{"formula": "Al3Ta on an a-Al2O3 substrate", "xc": "r²SCAN", "remark": "a learned potential made the glass", "work function Φ of the detached electrode [eV]": 4.211, "unrelaxed work of adhesion [J/m^2]": 1.604}